{"formula": "near-interface dangling-bond defect on a Si atom bonded to two other Si atoms and one O, in La-doped HfO2/SiO2 on (001) silicon", "case": "0.5 Å into the Si from interface 1, the upper (001) face of Si against SiO2, total charge 0, reaction: Si• + H2 → Si-H + H", "xc": "HSE06 hybrid DFT", "remark": "one path at one site in one model; may include a change elsewhere in the stack; this method missed its lab check", "reaction energy for infinitely separated reactants and products [eV]": 0.89}
{"formula": "Ge dangling bond backed by two Si and one Ge near the interface of SiO2 on relaxed Si0.5Ge0.5(001)", "case": "0.5 Å into the Si0.5Ge0.5 from interface 2, total charge 0, reaction: Ge• + H2 → Ge-H + H", "xc": "RPBE", "remark": "one path at one site in one model; the same calculation in HSE06 missed its lab check", "reaction energy for infinitely separated reactants and products [eV]": 1.50}
{"formula": "an N dangling bond (backed by three Ga) near the interface of Al2SiO5 on GaN(0001)", "case": "1.1 Å into the GaN from interface 2, the N face, (000-1), of GaN against Al2SiO5, total charge 0, reaction: N• + H2 → N-H + H", "xc": "HSE06 hybrid DFT", "remark": "one path at one site in one model; the dangling bond's spin starts on another atom; not checked against measurements", "reaction energy for infinitely separated reactants and products [eV]": -0.33}
{"formula": "a Si dangling bond (backed by two Si and one O) near the interface of SiO2 on Si(001) (model 3)", "case": "0.7 Å into the Si from interface 2, total charge 0, reaction: Si• + HF → Si-F + H", "xc": "r2SCAN meta-GGA", "remark": "one path at one site in one model; not checked against measurements", "reaction energy for infinitely separated reactants and products [eV]": 0.16}
{"formula": "Ga dangling bond with two As and one O back-bond near the Al2O3/cation-terminated In0.5Ga0.5As(001) interface", "case": "0.5 Å into the In0.5Ga0.5As from interface 2, the lower cation-terminated (001) face of In0.5Ga0.5As against Al2O3, total charge 0, reaction: Ga• + HF → Ga-F + H", "xc": "LC-ωPBE", "remark": "one path at one site in one model; not checked against measurements", "reaction energy for infinitely separated reactants and products [eV]": 0.16}